Simulation summary

formula  space group  case  method  remark  ΔEf [eV atom⁻¹]  measured
HfN4Nb2Ti  Pmm2  -  PW91  doubtful: it includes the strain energy of another functional's geometry  -1.41  -
Mo2NbSe8W  P-6m2  -  PBEsol  doubtful: it includes the strain energy of another functional's geometry  -0.71  -
antimony triiodide  P-31m  -  rev-vdW-DF2  -  -0.67  SbI3 (trigonal, R-3): formation enthalpy -98 kJ/mol
O4Sc2Zn  Fd-3m  -  optB88-vdW  doubtful: it includes the strain energy of another functional's geometry  -3.29  -
HfSi2V  Pmmm  -  LDA  -  -0.38  -
O4SiW  Pnc2  -  PBE  -  -1.96  -
In2GaAlP4  Pmm2  -  PBEsol  -  -0.33  -
NbRu2Ti  Pmma  -  MACE-MPA-0 (machine-learned potential)  -  -0.48  -
O6TiZn2Zr  R-3  R-3 order with 0% unlike pairs  MACE-MPA-0 (machine-learned potential)  -  -2.57  -
BiSb3Se2Te4  R3m  -  LDA  -  -0.20  -
hexagonal manganese arsenide  -  -  r²SCAN  doubtful: it includes the strain energy of another functional's geometry  -0.44  formation enthalpy -57.3 kJ/mol (kaneite, single crystal, 298.15 K)
AgCoZr2  Amm2  -  LDA  doubtful: it includes the strain energy of another functional's geometry  -0.09  -
Sn2SSe3  C2  -  MACE-MPA-0 (machine-learned potential)  -  -0.32  -
AlB3P4  Imm2  -  PBE+D3(BJ)  -  0.25  -
HfMo2W2Zr  Imm2  -  LAK  doubtful: it includes the strain energy of another functional's geometry  -0.10  -
MnB8C6  Imma  -  PBE  -  0.48  -
Li4CaCdGe2  R-3m  -  PBE  -  -0.31  -
CoFO3Se  P21/c  -  PBE+U  -  -1.46  -
Al2O6SnSr  R32  -  PBEsol  -  -2.51  -
rock-salt zinc sulfide  Fm-3m  -  PBEsol  -  -0.54  ZnS (sphalerite, F-43m): formation enthalpy -205.98 kJ/mol (298.15 K)
cubic hafnium oxide  Fm-3m  -  LDA  -  -4.00  HfO2 (monoclinic, P21/c): formation enthalpy -1144.7 kJ/mol (298 K)
MgCu2-type SrAl2  Fd-3m  -  PW91  doubtful: it includes the strain energy of another functional's geometry  -0.29  -
CdMnO3  I4/mcm  -  r²SCAN  doubtful: it includes the strain energy of another functional's geometry  -1.64  -
GeIr3PdSi3  Pm  -  LDA  -  -0.65  -